Simulation summary

SnSiS4 (P2/m) by PBE+D3(BJ) → Si-site bond length averaged over the 6 nearest neighbours 2.356 Å
SiGe (P2/c) by PBE → Si-site bond length averaged over the 6 nearest neighbours 2.610 Å
WTa6Si7 (C2/m) by r²SCAN → Si-site bond length averaged over the 6 nearest neighbours 2.605 Å
ZnSiO3 (C2/m) by PBE+D3(BJ) → Si-site bond length averaged over the 6 nearest neighbours 1.812 Å